First-principles data

compound	space group	case	functional	remark	result
gallium mononitride	P6₃mc	primary knock-on nitrogen atom, wurtzite, PKA bonded to 4 Ga, 192-atom supercell at 0 K, recoil direction [0.11 0.08 -0.19 -1], 10° from the direction to a bonded neighbor, impact parameter 0.3 Å with the Ga atom 1.9 Å ahead, single trajectory at a PKA energy of 32.6 eV	RPBE on r2SCAN geometries	not checked against measurements	E_stored (relaxed defect configuration) 7.73 eV
hafnium(IV) oxide	-	primary knock-on hafnium atom, m-phase (baddeleyite), a < b < c, β = 99°, 7 oxygen neighbours, supercell of 192 atoms at 0 K, launched along [-1 0.71 -0.52], 22° from pointing at a bonded neighbour, closest approach of the path line 0.8 Å to the O atom 4.9 Å ahead, single 32.6 eV recoil event	r2SCAN	not checked against measurements	E_stored (relaxed defect configuration) 4.94 eV
tungsten(IV) selenide	-	primary knock-on tungsten atom, 2H, atom with 6 Se neighbours, 150-atom supercell, 0 K, lattice constants from r2SCAN+rVV10, PKA direction ≈3° from [-1010], 38° from the direction to a bonded neighbour, path passing 1.6 Å from the W atom 2.9 Å along it	r2SCAN molecular dynamics	not checked against measurements	stored defect energy after relaxation (42.8 eV PKA) 9.27 eV
disilicon dinitride oxide	-	primary knock-on nitrogen atom, sinoite phase, lattice parameters c < b < a, knock-on atom bound to 3 Si, supercell of 200 atoms at 0 K, launched with 17.2 eV in the [-0.17 1 -0.64] direction, 54° from head-on toward a bonded neighbour, Si atom 1.0 Å ahead and 1.4 Å off the launch line, single run	r2SCAN	not checked against measurements	E_stored (relaxed defect configuration) 7.34 eV
GaInAs₂	-	primary knock-on indium atom, single 18.8 eV PKA trajectory in CuAu-ordered zinc blende, 144-atom cell, T = 0 K, struck atom bonded to 4 As, kicked about 3° off [100] and 56° from the nearest bond, line passing 1.9 Å from the As atom 4.5 Å ahead	PBEsol on r2SCAN geometries	not checked against measurements	E_stored (relaxed defect configuration) 4.45 eV
diantimony tritelluride	-	primary knock-on tellurium atom, tetradymite, 140-atom cell, T = 0 K, lattice relaxed with r2SCAN+rVV10, knock-on atom with 3 Sb neighbours, direction about 3° from pointing straight at one of them, 3° from pointing straight at a bonded neighbour, 53° to the c axis, 0.2 Å miss distance from the Sb atom 3.0 Å ahead, one MD trajectory, recoil energy 35.7 eV	r2SCAN	not checked against measurements; may depend on the cell's size, as an interstitial ended nearer an image of its vacancy; a replacement chain ran right across the periodic cell, so a large crystal's damage may differ	E_stored (relaxed defect configuration) 4.36 eV
InGaZnO4	-	recoiling O atom, layered, Ga/Zn-ordered structure, axes b < a < c, bonded to 3 In and 1 Zn, 182-atom cell at 0 K, kicked along [-0.74 1 -0.52], 51° from pointing at a bonded neighbour, on a line that passes 0.7 Å from the Ga atom 3.8 Å ahead, one trajectory after a recoil of 17.2 eV	RPBE on r2SCAN geometries	not checked against measurements; may depend on the k-points and the cell's size	E_stored (relaxed defect configuration) 5.47 eV